Calculated properties

We ran r2SCAN+rVV10 on HfN5Y4 (I4) and found that its adhesion energy per unit area on Cu(001) calculated with r2SCAN+rVV10 is 1.70 J/m2, its interface energy with Cu(001) (r2SCAN+rVV10) is 1.74 J/m2 and its r2SCAN+rVV10 wetting ratio with Cu(001) is 0.42. When N4TaY3 (Cmmm) is calculated with r2SCAN+rVV10, the adhesion energy per unit area on Cu(001) calculated with r2SCAN+rVV10 is 2.40 J/m2. When Mn5Si3-type pentatitanium trisilicide (partner: Cu(001)) is calculated with r2SCAN+rVV10, the adhesion energy per unit area on Cu(001) calculated with r2SCAN+rVV10 is 3.78 J/m2 and the r2SCAN+rVV10 wetting ratio with Cu(001) is 0.924. When Sc2NiAl8 (P4/mmm) (partner: Cu(001)) is calculated with r2SCAN+rVV10, the adhesion energy per unit area on Cu(001) calculated with r2SCAN+rVV10 is 3.34 J/m2. When N2Sc3Zn (P63/mmc) is calculated with r2SCAN+rVV10, the adhesion energy per unit area on Cu(001) calculated with r2SCAN+rVV10 is 3.75 J/m2 and the r2SCAN+rVV10 wetting ratio with Cu(001) is 0.917. When Ge2MnNi3 (P21/m) (partner: Cu(001)) is calculated with r2SCAN+rVV10, the adhesion energy per unit area on Cu(001) calculated with r2SCAN+rVV10 is 2.99 J/m2, the r2SCAN+rVV10 wetting ratio with Cu(001) is 0.73 and the interface energy with Cu(001) (r2SCAN+rVV10) is 0.53 J/m2. We ran r2SCAN+rVV10 on N4ThY3 (Cmmm) and found that its adhesion energy per unit area on Cu(001) calculated with r2SCAN+rVV10 is 2.02 J/m2 and its r2SCAN+rVV10 wetting ratio with Cu(001) is 0.49. We ran r2SCAN+rVV10 on N5TaY4 (I4) and found that its adhesion energy per unit area on Cu(001) calculated with r2SCAN+rVV10 is 2.00 J/m2 and its r2SCAN+rVV10 wetting ratio with Cu(001) is 0.49.